Simulation summary

1. Cd4SiSe6 (space group Cc, #9): r2SCAN+rVV10 lattice thermal conductivity along the a axis at 300 K from the Boltzmann transport equation with r2SCAN 1.00 W/(m·K), phonon thermal conductivity along b at 300 K from r²SCAN Boltzmann transport calculations 0.85 W/(m·K), κL along c at 300 K (r2SCAN-BTE) 1.03 W/(m·K), κ-weighted median phonon MFP (r2SCAN, BTE, 300 K) 75.9 nm, isotope-pure κph at T = 300 K, averaged over directions (BTE, r2SCAN) 0.98 W/(m·K), four-phonon scattering rate of heat-carrying phonons normalized to their total rate at 300 K (Boltzmann equation, r2SCAN functional) 22.9 %
2. Li12ZnNb14O42 (space group P1): DD-r2SCANH with spin-orbit coupling theoretical electronic band gap 5.56 eV
3. ScSbTe3 (space group R3m, #160): r2SCAN+rVV10 net spin moment 0.00 μ_B/atom
4. AlIn2N3 (space group Cmc21, #36), gap: G0W0, wavelength: 589, thickness: 500: DFT (r2SCAN) theoretical EP at the smallest direct gap 5.44 eV
5. AgCuZnSiTe4 (space group I-4), temperature: 300: r2SCAN+rVV10 maximum directional lattice thermal conductivity at 300 K from the Boltzmann transport equation with r2SCAN 3.41 W/(m·K), isotope-pure κph at T = 300 K, averaged over directions (BTE, r2SCAN) 3.37 W/(m·K), four-phonon scattering rate of heat-carrying phonons normalized to their total rate at 300 K (Boltzmann equation, r2SCAN functional) 18.4 %, κ-weighted median phonon MFP (r2SCAN, BTE, 300 K) 96.7 nm, lattice thermal conductivity along the a axis at 300 K from the Boltzmann transport equation with r2SCAN 3.41 W/(m·K), phonon thermal conductivity along b at 300 K from r²SCAN Boltzmann transport calculations 3.41 W/(m·K)
6. Cu2ZnSiTe4 (space group I-4): hybrid DFT (HSE06) double refraction at 248 nm calculated from HSE06 hybrid-functional bands 0.269, real part of the complex refractive index at 248 nm from HSE06 bands 2.74
7. Ti2NbPd (space group P4/mmm): G0W0@r2SCAN G0W0 electron lifetime at 2 eV 3.8 fs, electron IMFP at 2 eV (G0W0) 1.0 nm, electron IMFP at 5 eV (G0W0) 0.5 nm, G0W0 hole lifetime at 2 eV 3.1 fs, G0W0 hole inelastic mean free path at 2 eV 1.0 nm
8. CuRu4Ta3 (space group Pmmm, #47): Eliashberg theory (on r2SCAN's linear response, with PBEsol's spin-orbit correction) Sommerfeld coefficient γ (r2SCAN, SOC-corrected where applicable) 6.37 mJ/(mol K²), r2SCAN superconducting critical temperature from the anisotropic Eliashberg equations with any spin–orbit coupling (SOC) correction applied 0.0 K, total EPC strength 0.23, superconducting Tc within the isotropic approximation to Eliashberg theory 0.0 K, r2SCAN λ⟨ω²⟩ with spin-orbit correction where applied 81 meV², Allen-Dynes logarithmic average frequency ωln (r2SCAN, any SOC correction included) 16.6 meV
9. GaMg2SbO6 (space group R3, #146): DFT (r2SCAN) net spin moment 0.00 μ_B/atom
10. Mg3TeO6 (magnesium orthotellurate) (space group R-3, #148): hybrid DFT (HSE06) (remark: with a line 83% as strong at 688 cm⁻¹) strongest IR-active phonon frequency from the HSE06 hybrid functional 432 cm⁻¹
11. Ta3SiC (space group Cmcm, #63): DFT (r2SCAN) theoretical density 13.67 g/cm³, energy relative to the most stable decomposition products 12 meV atom⁻¹, cohesive energy per atom 7.91 eV atom⁻¹, N(EF) 0.40 per eV per atom
12. Ta2S3 (space group P21/m, #11): r2SCAN+rVV10 shear modulus 56 GPa, elastic modulus 144 GPa
13. Au3Ba2Si (space group Imm2, #44), spin-orbit: if heavy: the Boltzmann equation for a metal (r2SCAN, scaled by Ziman's formula, with PBEsol's spin-orbit correction) r2SCAN Ziman electron-phonon resistivity at 77 K, SOC-corrected where applicable 13.29 μΩ cm
14. Fe3Zr (space group Pm-3m, #221): DFT (r2SCAN) average volume per atom 14.1 Å³/atom
15. BaTeS3 (space group Pnma): strained cells' levels (r2SCAN, without spin-orbit coupling) electron deformation potential 1.2 eV
16. cubic double perovskite barium zinc tungstate: hybrid DFT (HSE06) assured DOS mass md* for electrons from HSE06 3.63 m_e, smallest vertical energy difference, up to 5 eV, between the electron band and the next band near the conduction band edge in HSE06 0.59 eV
17. Ba6Mg23 (space group Fm-3m), (110) surface: DFT (r2SCAN) γ_surf 0.64 J m-2
18. AlCuTa (space group Amm2, #38): DFT (r2SCAN) ratio of the second-largest to the largest principal plasma energy 0.66, solar-weighted absorptance of a planar surface 41 %, visible light transmission (VLT) at 10 nm film thickness 23.8 %, localized surface plasmon resonance quality factor −ε1/ε2 at 555 nm 0.10, reflectance R at λ = 555 nm 54 %, polarization contrast in reflectance at 555 nm 4 points
19. PdHf2H2 (space group I4/mmm, #139): DFT (r2SCAN) bulk modulus B0 155 GPa
20. PtCu7 (space group Fm-3m): DFT (r2SCAN) average volume per atom 12.0 Å³/atom
21. PbCa2Si3O9 (space group P-1, #2): DFT (r2SCAN) net spin moment 0.00 μ_B/atom
22. AlCdSbTe (space group Pmn21, #31), gap: own, wavelength: 589, thickness: 500: DFT (r2SCAN) theoretical optical absorption edge minus bandgap 0.13 eV, theoretical EP at the smallest direct gap 4.52 eV, refractive index n (λ = 589 nm) 3.46, birefringence Δn at 589 nm 0.110
23. Zn2GeSe4 (space group I-4, #82), temperature: 300, grain: 20: DFT (r2SCAN) maximum directional lattice thermal conductivity at 300 K from the Boltzmann transport equation with r2SCAN 7.77 W/(m·K), isotope-pure κph at T = 300 K, averaged over directions (BTE, r2SCAN) 7.59 W/(m·K), four-phonon scattering rate of heat-carrying phonons normalized to their total rate at 300 K (Boltzmann equation, r2SCAN functional) 7.7 %, κ-weighted median phonon MFP (r2SCAN, BTE, 300 K) 85.3 nm, lattice thermal conductivity along the a axis at 300 K from the Boltzmann transport equation with r2SCAN 7.77 W/(m·K), phonon thermal conductivity along b at 300 K from r²SCAN Boltzmann transport calculations 7.77 W/(m·K)
24. CoFeHo (space group Imma, #74): r2SCAN+rVV10 (remark: 4f moments left out) maximum local magnetic moment 2.65 μB, μ0M 0.78 T, magnitude of the spin polarization at the Fermi level 40 %, E(lowest non-FM order) − E(FM) 132 meV per magnetic atom